Calculated properties

YF3 (P-3c1), neutral Li in an interstitial position, in the fluorine-rich limit, using a cell of 24 atoms
functional: r²SCAN
formation energy: 2.50 eV

Fe4GaGe3 (R3), neutral Ga vacancy, 32-atom cell, from the pure elements
functional: PBEsol
formation energy: 2.12 eV

Zr2TiGe2 (P4/mbm), neutral vacancy on the Ti sublattice, supercell size: 30 atoms, reference: pure elements
functional: r²SCAN
formation energy: 2.50 eV

Nb4Ru(001) surface (C2/m), d_slab = 8.5 Å
functional: HSE06
calculated bandgap: 0.00 eV

In4AlAsSb4 (P1), Cd substituting for In (site 2 of 4), 1 in 12
functional: r²SCAN
lattice parameter a: 4.498 angstrom
b-axis lattice constant: 6.372 angstrom
c-axis lattice parameter: 11.93 angstrom
avg. dopant–NN distance (4 neighbors): 2.793 angstrom
volume change per atom: -0.362 %

ScNbSi (I4/mmm)
functional: HSE06
average DOS within approximately ±0.2 eV of the Fermi level: 0.817 states/eV per atom

BaSi2 (R-3m), Sr substitutional on Ba, 1 in every 8 substituted
functional: PBEsol
average DOS within approximately ±0.4 eV of the Fermi level: 0.343 states/eV per atom

In4Se3S (P2/m), sheet, 1 layer
functional: vdW-DF2
electron effective mass m*: 0.18 m₀